Crystal, Space group, Case, Functional, Remark, Result
Na2BaBe2F8, R-3m, -, PET-MAD-S 1.6 (machine-learned potential), -, isotropic shear modulus μ (Hill approximation) 16.81 GPa; isotropic Young's modulus in the Voigt–Reuss–Hill (VRH) scheme 45.43 GPa; second-order elastic constant C11 86.78 GPa; second-order elastic constant C12 39.92 GPa; second-order elastic constant C13 35.32 GPa; second-order elastic constant C33 68.09 GPa
trigonal SnNiAuAg, "P3m1, no. 156", at p = 10 GPa, HSE06 hybrid DFT, -, theoretical energy gap 0.0 eV
Ag2CdSnSTe3, Cc, -, r2SCAN meta-GGA, -, volume per atom 31 Å³/atom
HfVPt2S8, P2/m, -, r2SCAN+D3(BJ), doubtful: it includes the strain energy of another functional's geometry, heat of formation -0.9 eV atom⁻¹
monoclinic Al5Ni3, "C2/m, no. 12", (001) plane strained biaxially by -1.5%, r2SCAN meta-GGA, -, cell parameter a 10.37 Å; cell length b 2.766 Å; c-axis lattice parameter 8.782 Å; crystallographic density D_x 5.081 g/cm³; average nearest-neighbor distance 2.447 Å; smallest first-neighbour distance of nickel 2.431 Å
rhombohedral VBiAs2, "R3m, no. 160", -, rev-vdW-DF2, -, volume per atom 21 Å³/atom
Pt2Co4Pd, R3m, on the lattice of Fe2Co4Pd, DFT (PBEsol), -, magnetic moment 1.1 μB per atom
rhombohedral Cr2Ti2HfN5, "R3m, no. 160", "R3m ordered phase, 20% dissimilar pairs", DFT (PBEsol), -, crystallographic density D_x 7.898 g/cm³; average nearest-neighbor distance 2.090 Å